{"formula": "ordered Al0.5Ga0.5SiO3", "sg": "#157", "xc": "vdW-DF2", "reciprocal of the direction-averaged inverse hole effective mass [m₀]": 0.695}
{"formula": "AgNa3Fr4S4", "sg": "#12", "xc": "DFT (r2SCAN)", "reciprocal of the direction-averaged inverse hole effective mass [m₀]": 1.286, "E_mix (ref. FrAgS and FrNaS, both Cmcm) [meV atom⁻¹]": -3.234}
{"formula": "SbSeO", "sg": "#5", "case": "2D sheet, 3 layers thick", "xc": "DFT-PBEsol", "remark": "doubtful", "reciprocal of the direction-averaged inverse hole effective mass [m₀]": 3.261}
{"formula": "WSSe", "sg": "#62", "case": "2D sheet, 2 layers thick", "xc": "rVV10", "reciprocal of the direction-averaged inverse hole effective mass [m₀]": 1.082}
{"formula": "Zn4Se2STe", "sg": "I-42m", "xc": "r2SCAN-L", "reciprocal of the direction-averaged inverse hole effective mass [m₀]": 0.329, "E_mix (ref. Zn4Se3Te and Zn4S3Te, both I-42m) [meV atom⁻¹]": -0.093}
{"formula": "In3YLa2Te6", "sg": "#12", "xc": "DFT (r2SCAN)", "reciprocal of the direction-averaged inverse hole effective mass [m₀]": 0.210}
{"formula": "gamma-Sn3N4", "xc": "GLLB-SC", "remark": "doubtful", "reciprocal of the direction-averaged inverse hole effective mass [m₀]": 1.340}
{"formula": "CaMgSbI", "sg": "R-3m", "case": "sheet, 1 layer", "xc": "rVV10", "reciprocal of the direction-averaged inverse hole effective mass [m₀]": 0.300}
{"formula": "ordered In0.5Ga0.5S0.75Se0.25", "sg": "#8", "xc": "r2SCAN+D3(BJ)", "reciprocal of the direction-averaged inverse hole effective mass [m₀]": 0.374}
{"formula": "Zr4Pt4SnGeSi2", "sg": "Pm", "xc": "r2SCAN+rVV10", "reciprocal of the direction-averaged inverse hole effective mass [m₀]": 0.466}
{"formula": "ordered In0.2Al0.8P0.6As0.4", "sg": "#44", "xc": "DFT (r2SCAN)", "reciprocal of the direction-averaged inverse hole effective mass [m₀]": 0.326}
{"formula": "Bi2Ba4S", "sg": "#12", "xc": "WC", "reciprocal of the direction-averaged inverse hole effective mass [m₀]": 0.155}
{"formula": "ordered Mg0.5Zn0.5Pb3S3Se", "sg": "#44", "xc": "DFT (r2SCAN)", "reciprocal of the direction-averaged inverse hole effective mass [m₀]": 0.151}
{"formula": "GaAl4InTe3Se3", "sg": "#8", "xc": "r2SCAN+D3(BJ)", "reciprocal of the direction-averaged inverse hole effective mass [m₀]": 0.723, "E_mix (ref. InGa5Te3Se3 and InAl5Te3Se3, both Cm) [meV atom⁻¹]": -3.854}
{"formula": "Cu2I4BrCl", "sg": "Pm", "xc": "DFT-PBEsol", "reciprocal of the direction-averaged inverse hole effective mass [m₀]": 1.434, "polycrystalline shear modulus in the Voigt-Reuss-Hill approximation [GPa]": 9.57, "VRH Young's modulus [GPa]": 24.38, "maximum zone-centre vibrational frequency of the computational cell [cm⁻¹]": 204.8, "E_mix (ref. CuI2Br and CuI2Cl, both P21/m) [meV atom⁻¹]": 2.046, "Poisson's ratio (Voigt–Reuss–Hill average)": 0.274}
{"formula": "Ag2SrTe2", "sg": "#164", "xc": "DFT-PBEsol", "reciprocal of the direction-averaged inverse hole effective mass [m₀]": 0.183}